[DFT (PBEsol)] Sb₂POCl (space group P4/nmm, No. 129), (100) slab, 5.8 Å slab: mean distance to the nearest neighbour = 2.413 Å, distance between the film's outermost nuclei = 3.849 Å, shortest distance between two atoms = 2.009 Å
[DFT (PBEsol)] MgZnSi2O6 (space group C2/c): volume = 11.0 Å³ per atom
[DFT (PBEsol)] GeSiO4 (space group Cmmm), neutral Ge-on-Si antisite, 24-atom cell: calculated widest gap near the Fermi level = 2.796 eV, calculated gap between filled and empty levels = 2.796 eV
[DFT (PBEsol)] In5GaSb6 (space group Pm): lattice constant a = 7.882 Å, lattice constant b = 4.583 Å, lattice constant c = 11.18 Å, β of the conventional cell = 90.12 °
[rSCAN] HfWO₅ (space group Pm, No. 6): mean electron mass = 0.74 electron masses
[PET-OMat-S (machine-learned potential)] IrCuAl₂ (space group Cmme, No. 67): energy of formation = -0.66 eV per atom
[DFT (PBEsol)] Ga₂Al₃As₅, (100) surface slab, t_film ≈ 8 Å, surface ∥ parent {110}_cubic, outermost As → P: electron affinity = 4.22 eV
[DFT (PBEsol)] Ge₆S₂SeTe₃ (space group P1, No. 1), phosphorus-on-sulfur substitution (PS) (site 1 of 2), 1-in-4 replacement: lattice constant a = 3.962 Å, lattice constant b = 6.794 Å, lattice constant c = 10.84 Å, mean distance from the doped site to its 3 nearest neighbours = 2.519 Å, change in volume per atom = -1.599 %
[DFT (PBEsol)] CoNiSnSi (space group P4mm, No. 99) (remark: doubtful: it includes the strain energy of another functional's geometry): energy of formation = -0.18 eV per atom
[PBEsol+D3(BJ)] Sb₄Se₃Te₃ (space group C2/m, No. 12) (remark: doubtful: it includes the strain energy of another functional's geometry): energy of formation = -0.17 eV per atom
[DFT (PBE)] Pd₃Ni₃Ge₂Si (space group Pm, No. 6): energy of formation = -0.42 eV per atom
[PET-OMat-S (machine-learned potential)] fcc Cd, (111) slab, 22.7 Å slab: surface energy = 0.32 J/m² [measured: Cd (phase not stated): mean surface energy = 0.67 J/m² (573 K)]
[DFT (PBE)] LuZrSb (space group I4/mmm, No. 139), (100) slab, 4.3 Å slab: mean distance to the nearest neighbour = 3.031 Å, distance between the film's outermost nuclei = 2.418 Å, shortest distance between two atoms = 3.024 Å
[DFT (PBE)] AlN (space group F-43m), (110) surface, 10.8 Å film: electron affinity = 3.03 eV [measured: AlN (P63mc): electron affinity = 1.9 eV]
[MACE-MPA-0 (machine-learned potential)] VMoW₂O₁₀ (space group Cm, No. 8): bulk modulus = 154 GPa
[HSE06@PBE] rock-salt CaO (space group Fm-3m), (110) surface, 6.8 Å film: electron affinity = 1.30 eV [measured: CaO (Fm-3m): electron affinity = 1 eV]